DFT results

the reaction N2* → 2 N* on Rh(111) precovered with 9.9 O per nm², 1.01 nm² cell by RPBE//rev-vdW-DF2 (remark: the barrier may be too high, as the path starts above the reactants' lowest state; the layer rearranges into a higher form than its reference, and a lower one may exist; the search may have missed a lower arrangement of the layer; it binds differently on the clean surface) => change in transition-state energy from the clean surface, with both energies relative to the gas 2.21 eV
monoclinic HfO2, Al substituting for Hf next to Al substituting for Hf (Al_Hf–Al_Hf), in the q = -2 charge state by r2SCAN (remark: such values missed their lab check) => initial-state chemical shift of the oxygen 1s binding energy for one atom 3.0 Å from the centre of the defect, referenced to the perfect lattice -0.63 eV, initial-state chemical shift of the oxygen 1s binding energy for one atom 3.4 Å from the centre of the defect, referenced to the perfect lattice -1.18 eV, O 1s binding energy shift from the defect-free crystal in the initial-state approximation, for one atom 3.8 Å from the defect centre (lower value of 2 site types at this distance) -0.70 eV, average initial-state O 1s core-level shift (CLS, binding-energy scale) from pristine bulk for 2 atoms in the shell 3.8 Å from the defect center, higher in value of the shell's 2 environments -0.54 eV, initial-state chemical shift of the oxygen 1s binding energy for one atom 4.4 Å from the centre of the defect, referenced to the perfect lattice -0.95 eV
hydroxylated α-cristobalite SiO2(101) (single silanols, 4.9 OH/nm²), band of the umbrella of CH3 bonded to Ga (2 modes per cell) at the reacting site after the step O-H* + GaMe3 → O-GaMe2* + CH4, A_cell = 1.6 nm² by PBEsol (remark: not checked against measurements; the product may have lower forms) => infrared intensity I⊥ (per cell, field perpendicular to the surface plane) 5.0 km/mol
clean Cu(111), I atom (bonded to 3 Cu of the surface) of reacted HI (split into I (on Cu) and H (on Cu)), adsorbate coverage of 1.14 per nm² by RPBE ΔSCF on r2SCAN+rVV10 geometries (remark: its lab check passed, but had no case like this; other products may be lower) => I 3d5/2 binding energy (referenced to the Fermi level, calibrated to one measured line) 619.49 eV
OH-terminated amorphous Al2O3 (7.2 OH nm⁻²), MoCl5 adsorbed on a full inhibitor layer of ethanethiol (bound by EtSH + OH* → C2H5S* + H2O; 4.5 per nm²), slab cell with a surface area of 1.11 nm² by rev-vdW-DF2//r2SCAN+rVV10 (remark: not checked against measurements; one patch of a glass that a learned potential made; the slab has a lower form) => molecular ΔE_ads (negative for binding) -1.04 eV
ZrSiO4 (I41/amd), Li interstitial (Li_i) by DD-RSH-CAM (remark: a lower state may be missing; this method missed its lab check on levels) => PL FWHM (300 K, hole capture, initial charge 0) 0.72 eV
amorphous InGaZnO4 with a low mass density of 4.75 g cm⁻³, O atom (bonded to 1 In and 2 Zn at 1.88 to 2.01 Å), undefected host, quenched structure no. 2 by r2SCAN (remark: such values missed their lab check; a learned potential made the glass) => nuclear quadrupole coupling constant C_Q of ¹⁷O 5.12 MHz, EFG asymmetry parameter η 0.47
a-In–Ga–Zn–O with cation ratio In:Ga:Zn = 4:2:3, O atom (bonded to 3 In and 1 Zn; 2.67 Å from the defect) at interstitial H (charge -1; as H on metal; nearest metals In at 1.7 Å, In at 2.1 Å, Zn at 2.9 Å, Ga at 3.0 Å and In at 3.1 Å) by LAK on r2SCAN geometries (remark: such values missed their lab check; a learned potential made the glass; usually not the lowest form at this charge) => nuclear quadrupole coupling constant C_Q of ¹⁷O -2.09 MHz
diamond cubic Si, substitutional B atom next to the Si self-interstitial (B_Si–Si_i), charge 0, spin 1/2, about Cs symmetry, nucleus: Si with 4 Si at 2.34 to 2.35 Å, 3.48 Å from the atom with the most spin, mean of 2 alike by DD-PBE0 on HSE06 geometries (remark: this charge is never the stable one; the isotropic part lacks core polarization) => isotropic ²⁹Si hyperfine parameter A_iso -23.9 MHz, silicon-29 dipolar hyperfine coupling constant (A∥ − A_iso)/2 -3.00 MHz
(0001) face of beta-Si3N4 bearing 6.0 NH2 and 6.0 NH species per square nanometre, surface N atom (bonded to H and Si, and to Si of the adsorbate; donating an H bond to N; level with the adsorbate-free surface's top heavy atom) beside the adsorbed product of the step N-H* + SiH2(NEt2)2 → N-SiH2(NEt2)* + HNEt2, adsorbate coverage of 0.67 per nm² by PBEsol ΔSCF on r2SCAN+rVV10 geometries (remark: its lab check passed, but had no case like this; the product may have lower forms) => EB(N 1s) (adsorbate-free surface E_vac = 0, calibrated to one experimental line) 401.49 eV, N 1s chemical shift referenced to the substrate's own N 1s line 0.94 eV
clean Pt(111), reaction [C5H14NSi]* + Hf(NMe2)4 → NMe2* + [C5H14NSi]Hf(NMe2)3* (Hf(NMe2)4 = tetrakis(dimethylamido)hafnium) at a full inhibitor layer of (dimethylamino)trimethylsilane (bound by SiMe3(NMe2) → SiC5H14N* + ½ H2; 1.8 per nm²), lateral cell area 1.67 nm², under 10 Pa of gas by transition-state theory on r2SCAN+rVV10 (remark: not checked against measurements; with estimated vibrations) => log10 of the first-order pre-exponential factor for reaction of the adsorbed species in s⁻¹ at 250 °C 9.2, log10 k_fwd (k_fwd in s⁻¹, adsorbed reactant) at 250 °C -6.4
gaseous TaCl2(OEt)⁻, anion of: dichloro(ethoxo)tantalum by ωB97M-V//ωB97X-D3(BJ) => ground-state multiplicity 2
hydroxylated monoclinic ZrO2(-111) surface (4.5 bridging OH/nm²), surface O atom (bonded to 2 Zr, and to Si of the adsorbate; 0.3 Å below the adsorbate-free surface's top heavy atom) beside the adsorbed product of the step O-H* + SiH2(NEt2)2 → O-SiH2(NEt2)* + HNEt2, adsorbate coverage of 0.75 per nm² by r2SCAN on r2SCAN+rVV10 geometries (remark: the product may have lower forms) => Bader charge on O in the ground state -1.52 e, Bader charge on core-ionised O, counting the hole's positive charge -0.89 e
gaseous GeF2(OH)2, name: difluorodihydroxygermane by ωB97X-D3(BJ) => ZPVE 0.887 eV, harmonic wavenumber of the lowest-frequency vibration 139 cm-1, highest harmonic vibrational frequency 3892 cm-1
4H-SiC, Rh substituting for Si (Rh_Si), at the h site of Si, total magnetic moment 0 μ_B for q = +1 and 1 μ_B for q = 0 by DD-r2SCAN (remark: from an extrapolated curve; such barriers missed their lab check, and real ones can be far lower) => height of the crossing point above the initial-state minimum in the configuration coordinate diagram, electron capture at q = +1 1.61 eV
gas-phase dissociative electron attachment e⁻ + AlMe2(nPr) → AlMe2 + nPr⁻ by r2SCAN-D4//ωB97X-D3(BJ) (remark: not checked against measurements) => thermodynamic threshold energy at 0 K 3.23 eV
rutile SnO2 (P42/mnm), vacancy of O next to interstitial H, charge +1, C2v symmetry by PBEsol at r2SCAN's lattice (remark: the H fills the vacancy) => average distance between the defect H atom and 3 neighboring Sn atoms 2.137 Å
B at a subsurface interstitial site of the Co/Si-terminated CoSi(100) surface, B areal density 1.3 nm⁻², energetically preferred site between 2.15 and 4.3 Å deep by r2SCAN+rVV10 on rescaled rev-vdW-DF2 geometries (remark: the same calculation in rev-vdW-DF2 missed its lab check on pure metals; the slab may have a lower magnetic state; the clean slab may be magnetic; metastable, as a structure with a displaced host atom lies lower) => E_abs(B) vs. BH3(g) − 3/2 H2(g) (exothermic if < 0) 1.41 eV
GaAs (F-43m) with Zn on 1.56% of the Ga sites (3.4×10²⁰ cm⁻³), periodic array of neutral dopants, at the undoped r2SCAN lattice, no spin-orbit coupling by LAK on r2SCAN geometries (remark: not checked against measurements) => L-valley energy relative to the conduction band minimum in the undoped host 0.271 eV, doping-induced shift of the L valley relative to the conduction band edge 0.000 eV
a-In–Ga–Zn–O with cation ratio In:Ga:Zn = 2:1:1, Ga atom (bonded to 4 O; 2.76 Å from the defect) at an O vacancy holding two H (charge 0; as two H on metals; the missing O was bonded to 1 In, 1 Ga and 1 Zn; nearest metals Zn at 1.5 Å, Ga at 2.0 Å, In at 2.2 Å, Ga at 2.8 Å and Zn at 3.7 Å) by r2SCAN (remark: such values missed their lab check; a learned potential made the glass) => ⁷¹Ga quadrupolar coupling constant C_Q 22.5 MHz, EFG asymmetry parameter η 0.70
(110) surface of molybdenum with one adatom, reaction Mo* + 2 Hacac(g) → Mo(acac)2(g) + H2(g) at the added Mo atom (originally bonded to 4 Mo), A = 1.75 nm² per surface cell by rev-vdW-DF2//r2SCAN+rVV10 (remark: not checked against measurements) => overall reaction energy per atom removed 1.09 eV
the gas-phase ligand exchange TiF4 + SiH3N(CH3)2 → Ti(N(CH3)2)F3 + SiH3F by transition-state theory with Eckart tunneling on r2SCAN-D4//ωB97X-D3(BJ) (remark: not checked against measurements; overstated, as the saddle lies below the reactants) => log10 rate constant (cm3 molecule-1 s-1, 100 °C, high-P limit) -15.4, log10 rate constant (cm3 molecule-1 s-1, 200 °C, high-P limit) -15.3, log10 rate constant (cm3 molecule-1 s-1, 300 °C, high-P limit) -15.3, log10 rate constant (cm3 molecule-1 s-1, 400 °C, high-P limit) -15.2
amorphous In-Ga-Zn oxide (In:Ga:Zn = 1:3:2), defect-free, quenched sample 5 by HSE06 ΔSCF on r2SCAN geometries (remark: such values missed their lab check; a learned potential made the glass) => change in the mean O 1s − In 3d binding energy difference relative to crystalline In2O3 0.22 eV, change in the average O 1s − Ga 2p binding energy difference relative to crystalline β-Ga2O3 -0.24 eV, change in the mean O 1s − Zn 2p binding energy difference relative to crystalline ZnO -0.26 eV
HfO2/SiO2/Si(110), Si dangling bond (backed by three Si, a centre of the Pb family) near the interface, 0.8 Å below the upper SiO2/Si(110) interface (interface 1), in the Si by HISS (remark: one site in one model; the same calculation in HSE06 failed its lab check) => ε(+1/0) − E_VBM, Si 0.24 eV, ε(0/-1) − E_VBM, Si 1.23 eV
one He atom on free-standing monolayer h-BN with a four-atom hole (one N and its three neighbours) whose 6 rim atoms each carry one H by RPBE-D3(0) on r2SCAN+rVV10 geometries (remark: r2SCAN+rVV10 missed its lab check on the few such cases measured; partly strain, at r2SCAN+rVV10's lattice constant) => permeation TS energy (gas-phase reference) 0.24 eV, energy difference between the permeation transition state and the physisorbed state 0.269 eV
(111) surface of TiN with a full oxygen overlayer where the next nitrogen layer would lie and hydrogen on every third oxygen atom, O atom (in CH3O3S, which has no bond to the surface; bonded to S; accepting an H bond from O; one of 3 alike) of reacted MeSO3H (split into CH3O3S (with no bond to the surface) and H (on O)), adsorbate coverage of 1.08 per nm² by RPBE ΔSCF on r2SCAN+rVV10 geometries (remark: its lab check passed, but had no case like this; an idealized termination; other products may be lower; the hole is probably overscreened in this small cell) => O 1s binding energy (referenced to the Fermi level, calibrated to one measured line) 531.99 eV
Te-doped GaAs (F-43m, 3.4×10²⁰ cm⁻³, 1.56% of As sites substituted), periodic neutral impurities, r2SCAN lattice of the undoped host, spin-orbit coupling neglected by r2SCAN (remark: not checked against measurements) => L-valley energy relative to the conduction band minimum in the undoped host 0.410 eV, doping-induced shift of the L valley relative to the conduction band edge -0.012 eV
MoSi2 (I4/mmm), C11b, (110) biaxial tension, in-plane ε1 = ε2, out-of-plane σ3 = 0 by r2SCAN => volume strain εV at 0.8% in-plane biaxial strain 1.3 %, volume strain εV at 2% in-plane biaxial strain 3.4 %, volume strain εV at 4% in-plane biaxial strain 6.8 %, volume strain εV at 6% in-plane biaxial strain 10.3 %, volume strain εV at 8% in-plane biaxial strain 13.8 %
two-atom system of uncharged In and Ba in free space, lowest electronic state found, classical scattering, repulsive part of the potential, vs. center-of-mass energy by scalar-relativistic PBE0 (remark: not checked against measurements) => momentum-transfer cross section at 100 eV 5.93 Å², momentum-transfer cross section at 300 eV 3.71 Å², momentum-transfer cross section at 1000 eV 2.10 Å², momentum-transfer cross section at 3000 eV 1.12 Å²
atomic Cl adsorbed on Al-terminated θ-CuAl2(001) precovered with 6.8 CH3 per nm², lateral cell area: 1.46 nm² by r2SCAN+rVV10//rev-vdW-DF2 (remark: the same calculation in rev-vdW-DF2 missed its lab check on clean surfaces; the surface itself rearranges) => chemisorption or physisorption energy (negative if bound) -3.52 eV, ΔE_ads relative to the clean surface (positive = weaker adsorption) 0.39 eV
Mo native oxide, modeled as a-MoO3 with 4.1 OH/nm², tetrakis(dimethylamido)molybdenum adsorbed, lateral cell area 1.46 nm², under 10 Pa of gas by transition-state theory on r2SCAN+rVV10 (remark: not checked against measurements; one patch of a glass that a learned potential made) => log10(θ) at adsorption-desorption equilibrium for the intact molecule, 250 °C, reactions ignored 0.0
the third intermediate in the aqueous cleavage of the Ge-Sn bond of Ge(OH)3-SnH3 (a cluster model of GeSn) by HF2⁻, 3 further explicit waters, etchant at 1 mol/L, associative path; at this point: with the bond broken and a new group on the center by ωB97M-V/SMD//B3LYP-D4 => partial charge on the central Ge from IAO population analysis 1.80 e, IAO atomic charge on the departing Sn atom -0.18 e